Relaxed structures from a DFT study of Be on Al's site in Al2O3 (R-3c)

They can include metastable forms and reference structures, such as a clean host or a free molecule. Learned potentials proposed many of the starting structures, and made any amorphous part.

A periodic cell (Al75BeO114, net moment 1 μB), relaxed in HSE06:
190
Lattice="4.7596 10.9917 -4.3321 7.1393 -9.6178 -4.3321 -11.8989 -1.374 -4.3321" pbc="T T T"
Al -0.001 0.006 -11.071
Al -0.005 -2.747 -10.579
Al -2.379 1.377 -10.588
Al 2.382 1.383 -10.597
O -3.116 -5.384 -9.756
O -0.926 -4.123 -9.756
O -3.115 -2.859 -9.759
O 1.653 -2.861 -9.753
O -0.729 -1.256 -9.755
O -3.308 0.002 -9.757
O 1.456 0.012 -9.76
O 6.216 -0.001 -9.75
O -0.726 1.27 -9.753
O 4.034 1.262 -9.755
O 1.652 2.865 -9.753
O 4.024 -1.267 -9.74
O -3.107 2.865 -9.747
O -0.919 4.128 -9.745
O -3.104 5.39 -9.744
Al -4.759 -5.497 -8.901
Al -0.006 -5.496 -8.909
Al -2.383 -1.374 -8.912
Al 2.354 -1.364 -8.934
Al 7.141 -1.376 -8.906
Al -4.758 2.748 -8.903
Al 0.006 2.752 -8.905
Al 4.756 2.753 -8.913
Al -2.369 6.876 -8.9
Al -4.759 -8.241 -8.426
Al -2.38 -4.123 -8.428
Al 2.367 -4.131 -8.427
Al -4.759 0.003 -8.426
Al -0.008 0 -8.418
Al 4.768 0.006 -8.435
Al 9.516 0.002 -8.422
Al -2.375 4.125 -8.419
Al 2.38 4.147 -8.437
Al -4.757 8.244 -8.421
O -3.836 -9.617 -7.59
O -6.413 -8.351 -7.582
O -1.65 -8.358 -7.588
O -4.031 -6.756 -7.582
O 0.735 -6.758 -7.585
O -6.218 -5.492 -7.578
O -1.461 -5.517 -7.622
O 3.302 -5.494 -7.578
O -4.031 -4.233 -7.582
O 0.733 -4.223 -7.588
O 5.486 -4.234 -7.576
O -6.41 -2.635 -7.58
O -1.67 -2.629 -7.614
O 3.099 -2.643 -7.555
O 7.863 -2.637 -7.585
O -3.845 -1.369 -7.585
O 0.937 -1.366 -7.6
O 5.676 -1.375 -7.584
O 10.44 -1.371 -7.578
O -6.414 -0.111 -7.586
O -1.672 -0.09 -7.617
O 3.114 -0.082 -7.598
O 7.863 -0.11 -7.585
O -4.034 1.492 -7.584
O 0.728 1.49 -7.582
O 5.488 1.492 -7.586
O 10.247 1.489 -7.583
O -6.218 2.749 -7.583
O 8.062 2.75 -7.582
O -1.456 2.753 -7.579
O 3.304 2.765 -7.587
O -4.029 4.015 -7.582
O 0.733 4.014 -7.582
O 5.491 4.018 -7.582
O -6.412 5.608 -7.577
O -1.646 5.611 -7.579
O 3.125 5.617 -7.584
O -3.833 6.871 -7.579
O 0.946 6.879 -7.572
O -6.408 8.133 -7.576
O -1.644 8.132 -7.581
O -4.028 9.728 -7.585
Al -7.132 -6.866 -6.733
Al -2.374 -6.864 -6.745
Al 2.383 -6.871 -6.741
Al 4.772 -2.752 -6.722
Al -4.751 -2.744 -6.736
Al -0.064 -2.748 -6.677
Al 9.514 -2.749 -6.74
Al -7.143 1.374 -6.742
Al -2.379 1.376 -6.742
Al 2.376 1.413 -6.744
Al 7.139 1.376 -6.74
Al -4.759 5.497 -6.739
Al 0.011 5.502 -6.744
Al 4.76 5.498 -6.741
Al -2.376 9.619 -6.747
Al 2.383 -9.617 -6.262
Al 0 -5.492 -6.27
Al 4.76 -5.497 -6.253
Al -7.134 -1.376 -6.258
Al -2.374 -1.362 -6.272
Al 7.138 -1.37 -6.26
Al 2.431 -1.274 -6.323
Al -9.522 2.747 -6.259
Al -4.76 2.747 -6.257
Al -0.01 2.744 -6.252
Al 4.762 2.753 -6.261
Al -2.377 6.869 -6.255
Al 2.377 6.869 -6.259
Al -4.742 -5.49 -6.249
Al 7.143 6.872 -6.226
O 1.615 -2.783 -5.587
O -0.73 -4.046 -5.511
O -0.724 -1.445 -5.527
O 4.033 -9.729 -5.415
O 1.653 -8.131 -5.417
O 6.409 -8.132 -5.417
O -0.918 -6.876 -5.428
O 3.837 -6.868 -5.411
O -3.092 -5.596 -5.415
O 1.653 -5.603 -5.403
O 6.411 -5.608 -5.414
O -5.478 -4.007 -5.411
O 4.028 -4.013 -5.399
O -8.061 -2.752 -5.418
O -3.284 -2.738 -5.409
O 6.215 -2.747 -5.414
O -10.247 -1.492 -5.421
O -5.484 -1.487 -5.416
O 4.042 -1.47 -5.427
O -7.867 0.108 -5.419
O -3.111 0.118 -5.421
O 1.654 0.102 -5.409
O 6.409 0.116 -5.419
O -10.443 1.371 -5.421
O -5.682 1.372 -5.418
O -0.922 1.366 -5.412
O 3.833 1.378 -5.422
O -7.866 2.631 -5.425
O -3.109 2.64 -5.417
O 1.647 2.634 -5.416
O 6.409 2.64 -5.417
O -5.49 4.233 -5.418
O -0.731 4.236 -5.413
O 4.031 4.236 -5.416
O -3.304 5.501 -5.406
O 1.459 5.493 -5.414
O 6.216 5.498 -5.413
O -0.728 6.758 -5.415
O 4.034 6.763 -5.407
O 1.653 8.359 -5.409
O 6.41 8.354 -5.401
O 3.846 9.619 -5.408
Al 4.761 -8.243 -4.571
Al -2.274 -4.081 -4.596
Al -0.02 -0.091 -4.594
Al -9.518 -0.001 -4.578
Al -4.755 -0.001 -4.577
Al 4.763 0.009 -4.572
Al -2.382 4.12 -4.57
Al 2.38 4.119 -4.573
Al 2.377 -4.152 -4.517
Al 4.758 8.246 -4.543
Al 2.379 -6.879 -4.094
Al -4.735 -2.757 -4.092
Al 4.762 -2.745 -4.088
Al -7.136 1.375 -4.096
Al -2.367 1.367 -4.099
Al 2.366 1.365 -4.092
Al -0.002 5.492 -4.094
Al 4.757 5.495 -4.09
Be -0.024 -2.758 -3.391
O 3.101 -2.859 -3.258
O -6.212 0 -3.252
O -1.453 -0.017 -3.252
O 3.299 -0.005 -3.253
O 3.104 2.855 -3.254
O 0.92 4.114 -3.253
O 3.105 5.382 -3.251
O 3.094 -5.383 -3.233
O 0.902 -4.064 -3.226
O -1.596 -2.856 -3.202
O -4.024 -1.264 -3.248
O 0.717 -1.345 -3.244
O 0.727 1.23 -3.245
O -4.024 1.261 -3.25
O -1.651 2.857 -3.248
Al -2.38 -1.374 -2.403
Al 2.382 -1.375 -2.406
Al 0.001 2.737 -2.412
Al -0.002 0.004 -1.928

A periodic cell (Al75BeO114, charge -1), relaxed in HSE06:
190
Lattice="4.7596 10.9917 -4.3321 7.1393 -9.6178 -4.3321 -11.8989 -1.374 -4.3321" pbc="T T T"
Al 0.002 0.002 -11.065
Al 0.002 -2.748 -10.576
Al -2.377 1.376 -10.589
Al 2.383 1.374 -10.591
O -3.112 -5.385 -9.754
O -0.924 -4.125 -9.756
O -3.111 -2.859 -9.754
O 1.657 -2.862 -9.756
O -0.727 -1.258 -9.756
O 4.036 -1.257 -9.756
O -3.306 -0.001 -9.756
O 1.462 0.003 -9.754
O 6.223 0.001 -9.751
O -0.725 1.267 -9.754
O 4.037 1.263 -9.752
O -3.107 2.862 -9.748
O 1.652 2.857 -9.75
O -0.92 4.122 -9.747
O -3.105 5.387 -9.745
Al -4.756 -5.493 -8.903
Al 0.004 -5.491 -8.902
Al -2.374 -1.379 -8.902
Al 2.376 -1.375 -8.902
Al 7.143 -1.374 -8.906
Al -4.759 2.749 -8.906
Al 0.004 2.744 -8.903
Al 4.762 2.751 -8.91
Al -2.373 6.872 -8.904
Al -4.76 -8.242 -8.425
Al -2.364 -4.115 -8.411
Al 2.369 -4.114 -8.411
Al -4.759 -0.001 -8.428
Al 0.001 -0.016 -8.411
Al 4.762 0.001 -8.428
Al 9.522 0.002 -8.423
Al -2.375 4.123 -8.425
Al 2.382 4.135 -8.431
Al -4.756 8.241 -8.423
O -3.836 -9.618 -7.585
O -6.413 -8.35 -7.583
O -1.65 -8.362 -7.586
O -4.031 -6.76 -7.581
O 0.735 -6.769 -7.586
O -6.215 -5.494 -7.581
O -1.464 -5.526 -7.62
O 3.304 -5.494 -7.58
O -4.027 -4.236 -7.58
O 0.727 -4.244 -7.595
O 5.493 -4.235 -7.581
O -6.41 -2.639 -7.582
O -1.656 -2.629 -7.595
O 3.141 -2.629 -7.62
O 7.871 -2.637 -7.585
O -3.847 -1.372 -7.586
O 0.934 -1.372 -7.595
O 5.689 -1.372 -7.586
O 10.442 -1.373 -7.576
O -6.413 -0.113 -7.586
O -1.671 -0.09 -7.62
O 3.118 -0.103 -7.586
O 7.87 -0.109 -7.584
O -4.034 1.489 -7.586
O 0.728 1.484 -7.58
O 5.491 1.49 -7.586
O 10.248 1.49 -7.58
O -6.218 2.746 -7.584
O -1.456 2.75 -7.581
O 3.302 2.751 -7.582
O 8.061 2.757 -7.584
O -4.029 4.011 -7.585
O 0.733 4.009 -7.581
O 5.489 4.017 -7.582
O -6.409 5.606 -7.576
O -1.642 5.608 -7.583
O 3.119 5.607 -7.576
O -3.83 6.869 -7.58
O 0.945 6.877 -7.573
O -6.407 8.132 -7.576
O -1.64 8.13 -7.584
O -4.026 9.728 -7.584
Al -7.144 -6.862 -6.743
Al -2.375 -6.869 -6.741
Al 2.38 -6.867 -6.738
Al -4.754 -2.749 -6.738
Al 4.759 -2.747 -6.741
Al 9.519 -2.749 -6.733
Al -7.142 1.372 -6.742
Al -2.378 1.371 -6.741
Al 2.379 1.371 -6.738
Al 7.142 1.379 -6.742
Al -4.756 5.494 -6.733
Al 0.012 5.497 -6.743
Al 4.762 5.504 -6.742
Al -2.374 9.614 -6.742
Al 0.002 -2.748 -6.58
Al 2.387 -9.616 -6.262
Al -4.746 -5.496 -6.25
Al -0.002 -5.492 -6.272
Al 4.756 -5.486 -6.25
Al -7.138 -1.38 -6.262
Al -2.372 -1.373 -6.272
Al 2.38 -1.38 -6.272
Al 7.14 -1.373 -6.259
Al -9.519 2.747 -6.257
Al -4.758 2.746 -6.259
Al -0.004 2.738 -6.25
Al 4.757 2.751 -6.262
Al -2.376 6.868 -6.257
Al 2.384 6.869 -6.261
Al 7.14 6.872 -6.261
O -0.754 -4.07 -5.497
O 1.525 -2.742 -5.497
O -0.765 -1.433 -5.497
O 4.033 -9.729 -5.414
O 1.655 -8.132 -5.417
O 6.409 -8.132 -5.413
O -0.921 -6.883 -5.425
O 3.839 -6.866 -5.414
O -3.1 -5.606 -5.411
O 1.648 -5.607 -5.408
O 6.412 -5.608 -5.414
O -5.483 -4.012 -5.414
O 4.028 -4.006 -5.41
O -8.059 -2.749 -5.414
O -3.297 -2.744 -5.408
O 6.221 -2.748 -5.418
O -10.246 -1.488 -5.413
O -5.487 -1.489 -5.417
O 4.044 -1.48 -5.425
O -7.867 0.107 -5.418
O -3.117 0.118 -5.425
O 1.655 0.106 -5.408
O 6.41 0.115 -5.42
O -10.441 1.372 -5.416
O -5.681 1.37 -5.42
O -0.922 1.367 -5.41
O 3.837 1.375 -5.417
O -7.863 2.631 -5.424
O -3.108 2.638 -5.418
O 1.65 2.633 -5.414
O 6.409 2.639 -5.418
O -5.485 4.229 -5.422
O -0.727 4.233 -5.414
O 4.032 4.233 -5.414
O -3.297 5.491 -5.422
O 1.461 5.493 -5.413
O 6.217 5.496 -5.413
O -0.725 6.757 -5.416
O 4.03 6.757 -5.398
O 1.655 8.357 -5.413
O 6.414 8.353 -5.399
O 3.84 9.62 -5.399
Al 4.757 -8.241 -4.572
Al -2.287 -4.089 -4.591
Al 2.307 -4.06 -4.591
Al -0.015 -0.096 -4.591
Al -9.518 -0.002 -4.574
Al -4.755 -0.003 -4.578
Al 4.758 -0.002 -4.578
Al -2.382 4.121 -4.571
Al 2.381 4.116 -4.572
Al 4.761 8.243 -4.55
Al 2.38 -6.847 -4.095
Al -4.737 -2.758 -4.095
Al 4.75 -2.754 -4.099
Al -7.137 1.373 -4.096
Al -2.367 1.366 -4.099
Al 2.363 1.361 -4.095
Al 0.002 5.493 -4.093
Al 4.759 5.496 -4.091
Be 0.002 -2.748 -3.511
O -4.022 -1.265 -3.25
O -6.212 -0.003 -3.254
O 3.298 -0.005 -3.25
O -4.025 1.262 -3.25
O 3.104 2.852 -3.252
O 0.922 4.115 -3.251
O 3.094 -5.37 -3.241
O 0.894 -4.07 -3.212
O -1.589 -2.86 -3.212
O 3.107 -2.853 -3.244
O 0.7 -1.315 -3.212
O -1.46 -0.007 -3.244
O 0.726 1.24 -3.241
O -1.651 2.858 -3.249
O 3.107 5.379 -3.248
Al -2.371 -1.38 -2.41
Al 2.373 -1.378 -2.41
Al -0.002 2.738 -2.411
Al 0 -0.002 -1.929
